Computed values

At the HSE06 level, the O_N–V_N pair in beta-Si3N4 [P63/m] (charge -1, spin 1/2, on the N site with 3 Si at a mean 1.73 Å and the N site with 3 Si at a mean 1.74 Å, about Cs symmetry, nucleus: N with 3 Si at 1.72 to 1.74 Å, 3.77 Å from the atom with the most spin, mean of 2 alike) shows an isotropic ¹⁴N hyperfine coupling a of 2.14 MHz, an axial ¹⁴N hyperfine coupling b (A∥ = a + 2b) of 0.55 MHz, a quadrupole coupling eQVzz/h of ¹⁴N of -2.33 MHz, a field-gradient asymmetry η of 0.12, a net spin on the atom (in its Voronoi cell) of 0.016 electrons and a net s spin on the atom (in its PAW sphere) of 0.001 electrons.